DFT results

crystal & space group & system & method & result \\
\hline
Sb$_2$AsTe$_2$ & C2/m, No. 12 & - & rev-vdW-DF2 & DOS near E$_F$ (about ±0.4 eV) 0.297 states/eV per atom \\
AgAuS$_2$ (010) & C2/m, No. 12 & thickness t = 5.4 Å & DFT-PBEsol & DOS near E$_F$ (about ±0.2 eV) 0.781 states/eV per atom \\